With r2SCAN meta-GGA, we obtain for O-site N adjacent to O-site N in cubic yttrium oxide (charge +2, C2 symmetry, local vibrational mode: the only one, mainly a stretch of N-N) (remark: its lab check passed, but had no case like this) an ω_harm of 1438 1/cm and an ω_harm (¹⁴N → ¹⁵N at both defect N sites) of 1390 1/cm.

Calculations on an O atom (bonded to 1 In and 3 Zn; 2.74 Å from the defect) at an O vacancy with one H 2.3 Å away (charge -1; as H on metal; the missing O was bonded to 1 In and 4 Zn; the metals nearest to the vacant site are Zn at 1.5 Å, Zn at 1.7 Å, Zn at 2.0 Å, Zn at 2.4 Å and In at 2.4 Å) in amorphous In-Zn-O with In:Zn = 1:5 with r2SCAN meta-GGA (remark: such values missed their lab check; a learned potential made the glass; it may ionize in a larger cell; metals trap two of the electrons, and in HSE06 such forms are almost never as stable as charge +1) yield a C_Q(¹⁷O) of 1.75 MHz and an electric field gradient asymmetry parameter of 0.45.

With HSE06 (relaxed in HSE06), we obtain for substitutional F at the O site in a-InGaZnO with In:Ga:Zn = 4:2:3 (at an O site originally bonded to Ga at 1.85 Å, In at 2.09 Å, In at 2.14 Å) (remark: a learned potential made the glass; not checked against measurements; one site in one model) a Fermi level, counted upwards from the conduction band minimum, at which the ion takes two electrons and parts into a neutral O vacancy and a distant ion (charge +1) of 0.80 eV.

With PBEsol ΔSCF on r2SCAN+rVV10 geometries, we obtain for a Cl atom (in Cl2Hf; bonded to Hf, and to Hf of the surface; accepting an H bond from O) of the adsorbed product of the step O-H* + O-HfCl3* → (O)2HfCl2* + HCl (earlier: HfCl4 binds at O-H and loses Cl as HCl) on surface-hydroxylated m-HfO2(001) (7.6 OH_br/nm²) (coverage 0.95 per nm²) (remark: not checked against measurements; the product may have lower forms) an EB(Cl 2p3/2) − EB(Cl 2p3/2, Cl bonded to Hf in HfCl4 gas) of -2.08 eV.

Calculations on In-site vanadium in indium gallium zinc oxide in R3m (ordered model, charge +1, 1 unpaired electron, no free-carrier scattering, 1e20 defects/cm³) with PBEsol (partly with r2SCAN force constants) + T-matrix and Boltzmann transport (remark: the same calculation in r2SCAN missed its lab check on dopants that give free carriers; the defect's scattering is probably a little low; leaves out scattering by the defect's spin or reorientation; the change in the bonds probably reaches beyond the atoms calculated; the real, disordered material conducts heat much less well; sensitive to a small gap between the defect's levels) yield a ⟨τph-def⁻¹⟩ at 0.5 THz (IFC perturbation only) of 0.021 ns⁻¹, a ⟨τph-def⁻¹⟩ at 1 THz (IFC perturbation only) of 0.35 ns⁻¹, a ⟨τph-def⁻¹⟩ at 1.5 THz (IFC perturbation only) of 2.3 ns⁻¹, a ⟨τph-def⁻¹⟩ at 2 THz (IFC perturbation only) of 39 ns⁻¹, a ⟨τph-def⁻¹⟩ at 3 THz (IFC perturbation only) of 34 ns⁻¹ and a ⟨τph-def⁻¹⟩ at 4 THz (IFC perturbation only) of 57 ns⁻¹.

Calculations on Ce-alloyed polar Pca2₁ ZrO2 with Ce on 12.5% of cation sites ((001) film at 0% biaxial strain, one quasi-random Zr28Ce4O64 cell, uniform polarization reversal through the tetragonal structure) with r2SCAN meta-GGA (remark: not checked against measurements) yield an energy barrier for polarization reversal of 25.7 meV per formula unit, an end-point energy difference of the switching path (final minus initial) at fixed dopant arrangement of 3.0 meV per formula unit and a Ps along c (ΔP/2) of 45.6 μC/cm2.

With r2SCAN meta-GGA, we obtain for W on Ga's site near the interface of amorphous Al2O3 on β-Ga2O3(-201) (0.3 Å into the β-Ga2O3 from interface 1) (remark: one site in one model) a (+3/+2) defect level above EV of β-Ga2O3 of 1.94 eV and a (+2/+1) defect level above EV of β-Ga2O3 of 2.84 eV.

Calculations on HfO2 (Pbcn, SG 60) with terbium at 6.25% of cation sites, charge neutrality being kept by oxygen vacancies at 1.56% of oxygen sites (stress-free, one quasi-random Hf30Tb2O63 cell) with r2SCAN+rVV10 (remark: not checked against measurements) yield an energy relative to the polar orthorhombic Pca2_1 phase of 88.4 meV per formula unit.

With HSE06 on r2SCAN geometries, we obtain for BAs (F-43m) at a substitutional Mg doping level of 5.7×10²⁰ cm⁻³ (B-site dopant fraction x = 1.56%) (periodic array of neutral dopants, at the undoped r2SCAN lattice, no spin-orbit coupling) (remark: this method missed its lab check; the mass is rough, as the band is strongly mixed) a m*h,opt of 0.421 m₀ and a bare plasma energy of 1.37 eV.

Calculations on the reaction Rh(EtCp)(cod)* → Rh(cyclo[C(CHCH3)CHCHCHCH])(cod)* + H* on Rh(211) precovered with 11.2 H per nm² (1.78 nm² cell, cod: 1,5-cyclooctadiene) with rev-vdW-DF2 yield a C-H bond length in the transition state (breaking bond) of 1.61 Å, a magnitude of the imaginary frequency at the transition state in the rigid-slab approximation of 666 1/cm, a net charge on the adsorbate at the saddle point (Bader partitioning) of 0.25 e and a ZPE difference between transition state and initial state of -0.13 eV.

Calculations on wurtzite ZnO with Na on 16.7% of the cation sites and B on 16.7% of the cation sites (stress-free, one quasi-random Zn32Na8B8O48 cell, single domain) with HSE06 hybrid DFT (remark: the same calculation in r2SCAN+rVV10 missed its lab check) yield a piezoelectric coefficient d33 of 12.6 pm/V, a piezoelectric coefficient d31 of -4.2 pm/V, a piezoelectric coefficient d15 of -8.3 pm/V and a substrate-clamped piezoelectric response d33,f along c of 9.21 pm/V.

Calculations on Ta2NiSe7 in C2/m (r2SCAN structure, axes b < a < c) with r2SCAN with spin–orbit coupling (remark: without dispersion, so weakly bound layers or chains may lie too far apart; its Fermi surface is small, so slight doping could change this greatly) yield an average Fermi velocity of 2.36 ×10⁵ m/s.